{"formula": "a free-standing (001) film of 8 cation layers cut from polar orthorhombic (Pca21) Hf0.5Zr0.5O2", "case": "polar axis c, Hf and Zr in alternate planes, with 1 × (F⁻ added on the positive face and O replaced by F on the negative face) per 26 Å² cell", "xc": "r2SCAN+rVV10", "remark": "not checked against measurements", "mean bond length in cation layer 1 (counted from the polarization's positive face) [Å]": 2.059, "mean bond length in cation layer 2 (counted from the polarization's positive face) [Å]": 2.146, "mean bond length in cation layer 3 (counted from the polarization's positive face) [Å]": 2.141, "mean bond length in cation layer 4 (counted from the polarization's positive face) [Å]": 2.141, "mean bond length in cation layer 5 (counted from the polarization's positive face) [Å]": 2.140, "mean bond length in cation layer 6 (counted from the polarization's positive face) [Å]": 2.141}
{"formula": "free-standing rock-salt (Fm-3m) AlN(110) slab with 7 cation layers", "case": "bare surfaces", "xc": "r2SCAN+rVV10", "remark": "not checked against measurements", "mean bond length in cation layer 1 (counted from the surface, mean of both faces) [Å]": 1.959, "mean bond length in cation layer 2 (counted from the surface, mean of both faces) [Å]": 1.995, "mean bond length in cation layer 3 (counted from the surface, mean of both faces) [Å]": 2.017, "mean bond length in cation layer 4 (counted from the surface, mean of both faces) [Å]": 2.011}
{"formula": "a free-standing (100) film of 6 cation layers cut from antipolar orthorhombic (Pbca) ZrO2", "case": "indexed on a 10.1 × 5.3 × 5.1 Å cell, with 1 × (O replaced by 2 F) on each face per 27 Å² cell", "xc": "r2SCAN+rVV10", "remark": "not checked against measurements", "mean bond length in cation layer 1 (counted from the surface, mean of both faces) [Å]": 2.086, "mean bond length in cation layer 2 (counted from the surface, mean of both faces) [Å]": 2.148, "mean bond length in cation layer 3 (counted from the surface, mean of both faces) [Å]": 2.152}
{"formula": "vacuum-separated HfO2 (010) slab containing 2 cation planes and constructed from the non-centrosymmetric orthorhombic structure (space group Pca2_1)", "case": "unpassivated film, lattice optimized in the film plane, pre-relaxation areas, c is the polar axis", "xc": "r2SCAN+rVV10", "remark": "not checked against measurements; the film left that phase as it relaxed, and what it became depends on the search", "mean bond length in cation layer 1 (counted from the surface, mean of both faces) [Å]": 2.067}